* F on O's site in amorphous InGaZnO4 of low density (5.53 g/cm³), at an O site originally bonded to Zn at 1.98 Å, In at 2.15 Å, In at 2.40 Å, In at 2.40 Å: HISS (remark: a learned potential made the glass; not checked against measurements; one site in one model) incorporation energy of ½F2 into the O vacancy (initial charge 0, final charge +1, Fermi energy at the CBM, negative if exothermic) -4.17 eV, incorporation energy of ½F2 into the O vacancy (initial charge +2, final charge +1, Fermi energy at the CBM, negative if exothermic) -4.76 eV